Compound  Symmetry  System  Functional  Remark  Result
cobalt disilicide  Fm-3m  substitutional Au impurity at the Si site, rich limits set by the pure elements or spontaneous vacancies, ignoring other compounds  optB86b-vdW on r²SCAN geometries  not checked against measurements  solution energy of Au under Co-rich conditions, relative to bulk Au 1.43 eV; solution energy of Au under Si-rich conditions, relative to bulk Au 2.10 eV
aqueous conversion of [PbCl(OH)(H2O)2] (seesaw, singlet) to [PbCl(OH)(H2O)] (trigonal pyramidal, singlet)  -  balanced by liquid water  ωB97M-V/SMD//B3LYP-D4 with no outer waters  not checked against measurements  standard Gibbs free energy change at 25 °C -6.4 kJ/mol
gas-phase dissociation PhCHO⁺ → C7H5O (SMILES O=[C]c1ccccc1) + H⁺  -  parent molecule: benzaldehyde  ωB97M-V//ωB97X-D3(BJ)  not checked against measurements  dissociation energy at 0 K 7.92 eV
amorphous Al2O3 with 7.2 OH per nm²  -  reaction O-H* + SiMe(NMe2)3 → O-SiMe(NMe2)2* + HNMe2 (SiMe(NMe2)3 = tris(dimethylamino)(methyl)silane), 1.11 nm² cell, gas at 10 Pa  transition-state theory on rev-vdW-DF2//r²SCAN+rVV10  this method missed its lab check on sticking probabilities; a higher saddle may lie on the way; one patch of a glass that a learned potential made; the slab has a lower form  activation energy for reaction out of the adsorbed state from the Arrhenius equation at 250 °C 0.57 eV; log10 of the first-order rate constant for reaction of the adsorbed species, in s⁻¹, at 250 °C 6.2; log10 γ (γ = reaction probability per collision) at 250 °C -9.1
fluorinated wurtzite ZnO(10-10) with 11.9 F/nm²  -  reaction Zn* + F* + CH4(g) → Zn(CH3)* + HF(g) at a top Zn atom (originally bonded to 4 F and 1 O), 1.34 nm² cell  HSE06-D3(BJ)//r²SCAN+rVV10  not checked against measurements; the surface is metastable, as it has a lower form  ΔE_rxn for the ligand-uptake step 1.44 eV
HF₂⁻ attack on GeH(SiH₃)F–H (molecular model of SiGe) in water with rupture of the Ge–H bond  -  3 further explicit waters, etchant at 1 mol/L, associative path  ωB97M-V/SMD//B3LYP-D4  this method missed its lab check  electronic energy change on forming the reactant complex from the isolated reactants -35.5 kJ/mol; electronic energy of the intermediate (IM, adduct) relative to the separated-reactant asymptote -38.6 kJ/mol; relative electronic energy of TS2 (Ge–H scission with H transfer, separated reactants = 0) 65.8 kJ/mol; product complex (PC) electronic energy relative to infinitely separated reactants -54.2 kJ/mol
solid Zr(C13H14Si)(NMe2)2 (C13H14Si has SMILES c1c[cH-]c([Si]2(c3cc[cH-]c3)CCC2)c1)  -  molecular crystal, space group P-1, 2 formula units per primitive cell  PBE0-D4//rev-vdW-DF2  the same calculation in rev-vdW-DF2 missed its lab check on differences between like compounds  static sublimation energy without vibrational contributions 103.9 kJ/mol; sublimation enthalpy at 298 K from the static energy with a −2RT correction 98.9 kJ/mol; van der Waals (D4) contribution to the static-lattice sublimation energy 124.2 kJ/mol
gaseous TiCl(OH)2⁻  -  triplet, anion of: chlorodihydroxotitanium  ωB97X-D3(BJ)  a ground state's spin is unsure  Hirshfeld charge on Ti 0.14 e; Hirshfeld charge on Cl -0.46 e; lowest charge on any coordinated OH group from Hirshfeld population analysis -0.35 e; maximum OH ligand charge (Hirshfeld) -0.33 e; Hirshfeld N_α − N_β for the Ti atom 1.88; Hirshfeld N_α − N_β for the Cl atom 0.06
organosilica glass (SiCOH) with Si:CH3 = 3:1 (model composition Si₃₀C₁₀O₅₅H₃₀)  -  reaction Si-CH3 + H2O → Si-OH + CH4 of one molecule with one Si-CH3 bond, at the bond with the lowest transition state found  r²SCAN on r²SCAN+rVV10 geometries  barely checked against measurements; the glass is a bond-switching model; probably about 0.2 eV too low, to judge by coupled cluster on molecules  barrier height from the molecule's lowest-energy configuration adjacent to the bond 1.81 eV
GaF₃(01-12) at its fivefold site  -  reaction Ga* + 3 F* + 2 SiCl4(g) → Ga vacancy + GaFCl2(g) + 2 SiFCl3(g) at a top Ga atom (originally bonded to 5 F), 2.01 nm² cell  ωB97M-V//r²SCAN+rVV10  r2SCAN+rVV10 missed its lab check on which materials etch  overall reaction energy per removed atom 2.68 eV
a-HfO₂ with an OH site density of 6.7 sites/nm²  -  reaction C3H9OSi* + H2O → C3H10OSi + OH* at a full inhibitor layer of chlorotrimethylsilane (bound by SiMe3Cl + H* → SiC3H9* + HCl; 2.5 per nm²), 1.19 nm² cell  r²SCAN+rVV10  this method missed its lab check on layers' densities and losses; one patch of a glass that a learned potential made  transition-state energy relative to the adsorbed state 1.08 eV; saddle-point energy relative to the isolated reactants 0.07 eV; ΔE_r for forming the adsorbed products from the non-interacting reactants -0.19 eV; ΔE_rxn (separated reactants → separated products) 0.47 eV; desorption energy E_des of the gas-phase product 0.65 eV
amorphous In-Ga oxide (In:Ga = 1:2)  -  O atom (bonded to 2 In and 1 Ga at 1.85 to 2.14 Å), defect-free, quenched sample 1  r2SCAN meta-GGA  such values missed their lab check; a learned potential made the glass  electric quadrupole coupling constant C_Q of the O-17 nucleus 4.20 MHz; EFG tensor asymmetry 0.18